* SrZn2N2 (P-3m1), temperature: 300, grain: 1: Boltzmann equation in PET-MAD, on a structure that the potential relaxed and DFT didn't mean LTC in 1 nm grains at 300 K from Boltzmann transport calculations using a machine-learned force field 1.11 W m⁻¹ K⁻¹